Computed values

[PBEsol] rhombohedral Cu3HgCo4S8 (R-3m): formation energy = -0.34 eV per atom
[rSCAN] monoclinic ordered Nb0.6Ta0.4N (Cm) (remark: doubtful: it includes the strain energy of another functional's geometry): formation energy = -1.32 eV per atom
[optPBE-vdW] hexagonal La3RhAg2In3 (P-62m) (remark: doubtful: it includes the strain energy of another functional's geometry): formation energy = -0.53 eV per atom
[HSE06] orthorhombic Hf3Co2Cu2Au (Ama2) (remark: doubtful: it includes the strain energy of another functional's geometry): formation energy = -0.18 eV per atom
[r²SCAN] KLaNb2O6 (I-42m): formation energy = -3.03 eV per atom
[LDA] Sc2AlNbO7 (Cm) (remark: doubtful: it includes the strain energy of another functional's geometry): formation energy = -3.54 eV per atom
[LDA] tetragonal ordered Ba0.25Sr0.5Ca0.25O (P4/mmm): formation energy = -2.95 eV per atom
[HSE06] orthorhombic TaMoSe3Te (Pmm2) (remark: doubtful: it includes the strain energy of another functional's geometry): formation energy = -0.69 eV per atom
[MACE-MPA-0 (machine-learned potential)] Cu2AgInP2O8 (C2/m): formation energy = -1.60 eV per atom
[PBEsol] Ta3Nb4Mo (Im-3m): formation energy = -0.02 eV per atom
[LDA] orthorhombic GeSeTe (Pmm2): formation energy = -0.04 eV per atom
[PBEsol] orthorhombic Ir2Pd2CoNi3Si4 (Fmm2): formation energy = -0.62 eV per atom